Calculated properties

| crystal | space group | method | remark | ΔHf [eV atom⁻¹] |
|---|---|---|---|---|
| tetragonal intermetallic V₅RuFe₄ | #123 | MS-B86bl | doubtful: it includes the strain energy of another functional's geometry | -0.18 |